Calculations on TlInSn2Br6 in R3 with r²SCAN+rVV10 (remark: has imaginary modes) yield a softest phonon mode frequency (negative if unstable) of -7 cm⁻¹ and a max. phonon frequency of 180 cm⁻¹.
Calculations on Ag$_{5}$Cl$_{2}$F$_{3}$ in C2/m with DFT-r2SCAN (remark: has imaginary modes) yield a softest phonon mode frequency (negative if unstable) of -12 cm⁻¹, a max. phonon frequency of 306 cm⁻¹ and a frequency of the highest longitudinal optical (LO) mode at the Γ point of 306 cm⁻¹.
Calculations on Ag$_{2}$BaMnO$_{8}$V$_{2}$ in P$\bar{3}$ with r²SCAN+U (remark: has imaginary modes) yield a softest phonon mode frequency (negative if unstable) of -24 cm⁻¹, a max. phonon frequency of 930 cm⁻¹ and a frequency of the highest longitudinal optical (LO) mode at the Γ point of 922 cm⁻¹.
Calculations on Ag$_{3}$CrO$_{8}$P$_{2}$ in C2/m with r²SCAN+U (remark: has imaginary modes) yield a softest phonon mode frequency (negative if unstable) of -84 cm⁻¹, a max. phonon frequency of 1161 cm⁻¹ and a frequency of the highest longitudinal optical (LO) mode at the Γ point of 1158 cm⁻¹.
Calculations on beta-Zr in Im$\bar{3}$m with DFT-r2SCAN (remark: has imaginary modes) yield a softest phonon mode frequency (negative if unstable) of -102 cm⁻¹ and a max. phonon frequency of 173 cm⁻¹.
With r²SCAN+U, we obtain for F$_{4}$FeRb in P4/mbm (remark: has imaginary modes) a softest phonon mode frequency (negative if unstable) of -50 cm⁻¹, a max. phonon frequency of 631 cm⁻¹ and a frequency of the highest longitudinal optical (LO) mode at the Γ point of 613 cm⁻¹.
Calculations on FeNa$_{2}$O$_{4}$ in Cmcm with r²SCAN+U (remark: has imaginary modes) yield a softest phonon mode frequency (negative if unstable) of -48 cm⁻¹, a max. phonon frequency of 930 cm⁻¹ and a frequency of the highest longitudinal optical (LO) mode at the Γ point of 930 cm⁻¹.
Calculations on In2Sn2S5 in C2/m with r²SCAN+rVV10 (remark: has imaginary modes) yield a softest phonon mode frequency (negative if unstable) of -47 cm⁻¹ and a max. phonon frequency of 385 cm⁻¹.
With DFT-r2SCAN, we obtain for CGe$_{3}$Tb$_{5}$ in P6$_{3}$/mcm (remark: has imaginary modes) a softest phonon mode frequency (negative if unstable) of -25 cm⁻¹ and a max. phonon frequency of 563 cm⁻¹.
With r²SCAN+U, we obtain for NbO$_{4}$Ti in I4$_{1}$md (remark: has imaginary modes) a softest phonon mode frequency (negative if unstable) of -18 cm⁻¹ and a max. phonon frequency of 820 cm⁻¹.
With DFT-r2SCAN, we obtain for AgBF$_{4}$ in Cmcm (remark: has imaginary modes) a softest phonon mode frequency (negative if unstable) of -27 cm⁻¹, a max. phonon frequency of 1153 cm⁻¹ and a frequency of the highest longitudinal optical (LO) mode at the Γ point of 1153 cm⁻¹.
Calculations on F$_{11}$InTa$_{2}$ in Ibam with DFT-r2SCAN (remark: has imaginary modes) yield a softest phonon mode frequency (negative if unstable) of -38 cm⁻¹ and a max. phonon frequency of 700 cm⁻¹.
With DFT-r2SCAN, we obtain for Ag3CrO4Cl in P4/nmm (remark: has imaginary modes) a softest phonon mode frequency (negative if unstable) of -51 cm⁻¹, a max. phonon frequency of 917 cm⁻¹ and a frequency of the highest longitudinal optical (LO) mode at the Γ point of 917 cm⁻¹.
With r²SCAN+U, we obtain for GdMn$_{3}$O$_{12}$V$_{4}$ in R$\bar{3}$ (remark: has imaginary modes) a softest phonon mode frequency (negative if unstable) of -355 cm⁻¹.
With r²SCAN+rVV10, we obtain for Cs$_{2}$I$_{6}$Pd in I4/mmm (remark: has imaginary modes) a softest phonon mode frequency (negative if unstable) of -16 cm⁻¹, a max. phonon frequency of 210 cm⁻¹ and a frequency of the highest longitudinal optical (LO) mode at the Γ point of 210 cm⁻¹.
With DFT-r2SCAN, we obtain for Al$_{4}$MgO$_{7}$ in C2/c (remark: has imaginary modes) a softest phonon mode frequency (negative if unstable) of -29 cm⁻¹, a max. phonon frequency of 995 cm⁻¹ and a frequency of the highest longitudinal optical (LO) mode at the Γ point of 995 cm⁻¹.